Calculated properties

Formula	System	Theory	Computed direct band gap [eV]
Ge4S3Se	sheet, on the lattice of Sn4S3Se	HSE	1.917